* hexagonal Er3Ni7B2 [#194]: r2SCAN states at the Fermi level per eV per atom of its element (Er 5d) 0.42, states at the Fermi level per eV per atom of its element (Ni 3d) 0.41, states at the Fermi level per eV per atom of its element (B 2p) 0.29
* tetragonal Ru2InSi [#123]: r2SCAN states at the Fermi level per eV per atom of its element (Ru 4d) 0.91, states at the Fermi level per eV per atom of its element (In 5s) 0.010, states at the Fermi level per eV per atom of its element (In 5p) 0.12, states at the Fermi level per eV per atom of its element (Si 3p) 0.090
* rhombohedral LaYBiTe [#160]: r²SCAN+rVV10 states at the Fermi level per eV per atom of its element (Te 5p) 0.063
* rhombohedral MnScSe3 [#148]: r2SCAN states at the Fermi level per eV per atom of its element (Mn 3d) 0.39, states at the Fermi level per eV per atom of its element (Sc 3d) 0.16, states at the Fermi level per eV per atom of its element (Se 4p) 0.40
* monoclinic Pd5Cu2Au4 [#12]: r2SCAN states at the Fermi level per eV per atom of its element (Pd 4d) 0.68, states at the Fermi level per eV per atom of its element (Cu 3d) 0.14, states at the Fermi level per eV per atom of its element (Au 5d) 0.12
* Ti3Si [P42/n]: r2SCAN states at the Fermi level per eV per atom of its element (Ti 3d) 0.82, states at the Fermi level per eV per atom of its element (Si 3p) 0.072
* monoclinic Ca3RhBi3 [#12]: r²SCAN+rVV10 states at the Fermi level per eV per atom of its element (Ca 3d) 0.32, states at the Fermi level per eV per atom of its element (Rh 4d) 0.88, states at the Fermi level per eV per atom of its element (Bi 6s) 0.030, states at the Fermi level per eV per atom of its element (Bi 6p) 0.51
* VMnB4 [I-4m2]: r2SCAN states at the Fermi level per eV per atom of its element (V 3d) 1.08, states at the Fermi level per eV per atom of its element (Mn 3d) 0.67, states at the Fermi level per eV per atom of its element (B 2p) 0.12
* hexagonal Nb4AuC2S [#187]: r2SCAN states at the Fermi level per eV per atom of its element (Nb 4d) 0.57, states at the Fermi level per eV per atom of its element (Au 5d) 0.14, states at the Fermi level per eV per atom of its element (C 2p) 0.071, states at the Fermi level per eV per atom of its element (S 3p) 0.10
* tetragonal ZrPd5Al [#123]: r2SCAN states at the Fermi level per eV per atom of its element (Zr 4d) 0.29, states at the Fermi level per eV per atom of its element (Pd 4d) 0.049, states at the Fermi level per eV per atom of its element (Al 3p) 0.15
* Ti4MnIr3 [I4/mmm]: r2SCAN states at the Fermi level per eV per atom of its element (Ti 3d) 0.73, states at the Fermi level per eV per atom of its element (Mn 3d) 0.52, states at the Fermi level per eV per atom of its element (Ir 5d) 0.58
* rhombohedral Zr2CP [#166]: r2SCAN states at the Fermi level per eV per atom of its element (Zr 4d) 0.47, states at the Fermi level per eV per atom of its element (C 2p) 0.12, states at the Fermi level per eV per atom of its element (P 3p) 0.18
* Pd12Cu3Ga [P4/mmm]: r2SCAN states at the Fermi level per eV per atom of its element (Pd 4d) 1.14, states at the Fermi level per eV per atom of its element (Cu 3d) 0.20, states at the Fermi level per eV per atom of its element (Ga 4s) 0.15, states at the Fermi level per eV per atom of its element (Ga 4p) 0.22
* MnPt5Ge [P4/mmm]: r2SCAN states at the Fermi level per eV per atom of its element (Mn 3d) 0.24, states at the Fermi level per eV per atom of its element (Pt 5d) 0.55, states at the Fermi level per eV per atom of its element (Ge 4s) 0.049, states at the Fermi level per eV per atom of its element (Ge 4p) 0.23
* orthorhombic Y2Pd3Ga5 [#36]: r2SCAN states at the Fermi level per eV per atom of its element (Y 4d) 0.57, states at the Fermi level per eV per atom of its element (Pd 4d) 0.18, states at the Fermi level per eV per atom of its element (Ga 4s) 0.048, states at the Fermi level per eV per atom of its element (Ga 4p) 0.34
* tetragonal KCu4S3 [#123]: r2SCAN states at the Fermi level per eV per atom of its element (Cu 3d) 0.40, states at the Fermi level per eV per atom of its element (S 3p) 0.55
* tetragonal RhPt2Cu5 [#139]: r2SCAN states at the Fermi level per eV per atom of its element (Rh 4d) 2.23, states at the Fermi level per eV per atom of its element (Pt 5d) 0.82, states at the Fermi level per eV per atom of its element (Cu 3d) 0.33
* tetragonal Co5Sn7 [#107]: r2SCAN states at the Fermi level per eV per atom of its element (Co 3d) 0.65, states at the Fermi level per eV per atom of its element (Sn 5s) 0.038, states at the Fermi level per eV per atom of its element (Sn 5p) 0.15
* tetragonal Ca2NiIn8 [#123]: r2SCAN states at the Fermi level per eV per atom of its element (Ca 3d) 0.39, states at the Fermi level per eV per atom of its element (Ni 3d) 0.44, states at the Fermi level per eV per atom of its element (In 5s) 0.089, states at the Fermi level per eV per atom of its element (In 5p) 0.31
* V3Mn2Ga2 [R-3m]: r2SCAN states at the Fermi level per eV per atom of its element (V 3d) 0.26, states at the Fermi level per eV per atom of its element (Mn 3d) 0.17, states at the Fermi level per eV per atom of its element (Ga 4s) 0.006, states at the Fermi level per eV per atom of its element (Ga 4p) 0.041
* orthorhombic NbFeNiRh [#47]: r2SCAN states at the Fermi level per eV per atom of its element (Nb 4d) 0.33, states at the Fermi level per eV per atom of its element (Fe 3d) 0.55, states at the Fermi level per eV per atom of its element (Ni 3d) 0.24, states at the Fermi level per eV per atom of its element (Rh 4d) 0.17
* Hf3ZnN [Cmcm]: r2SCAN states at the Fermi level per eV per atom of its element (Hf 5d) 0.85, states at the Fermi level per eV per atom of its element (Zn 3d) 0.035, states at the Fermi level per eV per atom of its element (N 2p) 0.048
* trigonal Sr3Fe2OsO9 [#164]: r²SCAN+U states at the Fermi level per eV per atom of its element (Sr 4d) 0.047, states at the Fermi level per eV per atom of its element (Fe 3d) 0.028, states at the Fermi level per eV per atom of its element (Os 5d) 1.95, states at the Fermi level per eV per atom of its element (O 2p) 0.26
* Ba5Mg [P4/mmm]: r2SCAN states at the Fermi level per eV per atom of its element (Ba 5d) 0.79